{"formula": "unsupported 6-cation-layer HfO2 (110) slab cleaved from the tetragonal P42/nmc phase", "case": "Miller indices referred to a 3.6 × 3.6 × 5.2 Å cell, 2 NH3 adsorbed per 26 Å² surface cell on each side", "xc": "r2SCAN+rVV10", "remark": "not checked against measurements; it may have no barrier to the lower form; only metastable", "expansion (+) or contraction (−) of the 1–2 cation layer spacing relative to bulk (numbering starts at the outermost layer, both faces averaged) [%]": -1.5, "expansion (+) or contraction (−) of the 2–3 cation layer spacing relative to bulk (numbering starts at the outermost layer, both faces averaged) [%]": 0.6, "expansion (+) or contraction (−) of the 3–4 cation layer spacing relative to bulk (numbering starts at the outermost layer, both faces averaged) [%]": 0.1}
{"formula": "antipolar Pbca ZrO2 (100) slab in vacuum (6 cation layers)", "case": "indexed using lattice parameters 10.1, 5.3 and 5.1 Å, applied biaxial strain of -3%, nothing adsorbed", "xc": "r2SCAN+rVV10", "remark": "this method missed its lab check; it may have no barrier to the lower form; only metastable", "expansion (+) or contraction (−) of the 1–2 cation layer spacing relative to bulk (numbering starts at the face with the higher vacuum level) [%]": 12.1, "expansion (+) or contraction (−) of the 2–3 cation layer spacing relative to bulk (numbering starts at the face with the higher vacuum level) [%]": 0.6, "expansion (+) or contraction (−) of the 3–4 cation layer spacing relative to bulk (numbering starts at the face with the higher vacuum level) [%]": 0.1, "expansion (+) or contraction (−) of the 4–5 cation layer spacing relative to bulk (numbering starts at the face with the higher vacuum level) [%]": 0.1, "expansion (+) or contraction (−) of the 5–6 cation layer spacing relative to bulk (numbering starts at the face with the higher vacuum level) [%]": 9.8}
{"formula": "a free-standing (0001) film of 10 cation layers cut from wurtzite (P63mc) ZnO", "case": "2×2 cell, with 1 × (O²⁻ added on the positive face and O²⁻ taken off on the negative face) per 36 Å² cell", "xc": "r2SCAN+rVV10", "remark": "not checked against measurements; the relaxation didn't fully converge", "cation interlayer relaxation Δd_1,2 vs. bulk (counted from the P+ surface) [%]": 0.1, "cation interlayer relaxation Δd_2,3 vs. bulk (counted from the P+ surface) [%]": -0.1, "cation interlayer relaxation Δd_3,4 vs. bulk (counted from the P+ surface) [%]": 0.2, "cation interlayer relaxation Δd_4,5 vs. bulk (counted from the P+ surface) [%]": 0.2, "cation interlayer relaxation Δd_5,6 vs. bulk (counted from the P+ surface) [%]": 0.2, "cation interlayer relaxation Δd_6,7 vs. bulk (counted from the P+ surface) [%]": 0.2}